Computed values

[r²SCAN+U+rVV10] NaNi4(CO3)3(OH)3·3H2O (space group P63): distance to the next valence band of its spin = 0.00 eV
[DFT-r2SCAN] Mn₂Ba₂S₅ (space group C2/m): distance to the next valence band of its spin = 0.05 eV
[r²SCAN+U+rVV10] V₂I₃Br₃ (space group Pm): distance to the next valence band of its spin = 0.01 eV
[DFT-r2SCAN] Gd3YO6 (space group Cmc21): distance to the next valence band of its spin = 0.04 eV